First-principles data

DFT (PBE) predicts that monoclinic WMo2AlN4 [Cm] (+1.5% (001) biaxial strain) has a lattice parameter a of 12.51 Å, a b lattice parameter of 3.132 Å, a lattice parameter c of 5.802 Å, a crystallographic density Dx of 7.452 g cm⁻³, a mean nearest-neighbor separation of 1.946 Å and a shortest Mo nearest-neighbour distance of 1.998 Å.